At the r²SCAN+rVV10 level, a freestanding ZrO2 membrane with (112) faces and 8 cation layers, derived from the tetragonal P42/nmc polymorph (planes indexed in a 3.6 × 3.6 × 5.2 Å lattice, strained by +3% along both in-plane axes, bare surfaces) (remark: not checked against measurements) shows an in-plane normal stress of the equally strained bulk along the 5.24 Å lattice vector (positive in tension) of 11.47 GPa, a yy component of the bulk stress tensor at equal strain (x along the 5.24 Å cell vector, z along the film normal, positive for tension) of 1.67 GPa and an in-plane shear stress along the 5.24 Å cell axis (absolute value, bulk reference at the same strain) of 0.05 GPa.